DFT results

rubidium copper cobalt telluride (RbCuCoTe2) (#119) by MACE-MPA-0 (machine-learned potential) → ΔHf -0.3 eV per atom
PbHg2S2Se (#36) by r2SCAN → ΔHf -0.3 eV per atom
La2PdCu (P4/mmm) by HSE06 (remark: doubtful: it includes the strain energy of another functional's geometry) → ΔHf -0.5 eV per atom
zinc mercury selenide (Zn3HgSe4) (#8) by r2SCAN → ΔHf -0.7 eV per atom
BaCF (C2/m) by HSE06 → ΔHf -2.0 eV per atom
Fe-Mn-Al compound FeMnAl2 (#123) by LDA (remark: doubtful: it includes the strain energy of another functional's geometry) → ΔHf -0.3 eV per atom
AgInBi (R3m) by PET-OMAD-S (machine-learned potential) → ΔHf 0.1 eV per atom
Ru-Ni-Cu-Al compound RuNiCu3Al5 (#99) by r2SCAN+rVV10 → ΔHf -0.5 eV per atom